First-principles data

Compound; Space group; System; Functional; ΔEf [eV/atom]
Co1 O6 Sn1 Y2; P21/m; -; r²SCAN+U+rVV10; -2.82
Re3C; Pnma; no spin; r2SCAN meta-GGA; 0.21
Al4 C3 Mo1; R-3m; -; r2SCAN meta-GGA; -0.16
Al2 Co1 Gd1; Cmcm; -; r2SCAN meta-GGA; -0.46
Ag3 Sb3 Sc2; R3c; -; r²SCAN+rVV10; -0.46
F8 In1 Ta1; Fmm2; -; r²SCAN+rVV10; -3.24
B18 C2 Ti11; P-6m2; -; r2SCAN meta-GGA; -1.09
chalcopyrite zinc germanium nitride; -; -; r2SCAN meta-GGA; -0.33
B2 Cr5; P4/mbm; -; r2SCAN meta-GGA; 0.06
C14 Li1 S4 Ti1 V1; P1; -; r2SCAN meta-GGA; -0.44
La1 N3 Sc2; P1; -; r2SCAN meta-GGA; -1.87
Bi4 O6 S4; Cm; -; r²SCAN+rVV10; -1.09
Na2W4O13; P-1; -; r2SCAN meta-GGA; -2.26
Nb1 O4 V3; P4mm; -; HSE06 hybrid DFT; -2.16
Al2 Si1 Te1; I-42d; -; r²SCAN+rVV10; -0.18
Al1 O5 Ru1 V1; P21/c; -; r²SCAN+U; -2.27
Y4GaN5; Pca21; -; r2SCAN meta-GGA; -1.62
manganese metagermanate; R3c; -; r2SCAN meta-GGA; -1.80
Ag1 Ba2 C1; P-1; -; r2SCAN meta-GGA; -0.16
Co2 Se5 Y2; C2/m; -; r²SCAN+rVV10; -1.27
LuUOs4; F-43m; -; r2SCAN meta-GGA; -0.22
Al9 Ba1 Fe2; P6/mmm; -; r2SCAN meta-GGA; -0.27
ordered Cd0.2Zn0.8O; Pmn21; -; r2SCAN meta-GGA; -1.54
InGa3S6; P-31m; -; r²SCAN+rVV10; -0.78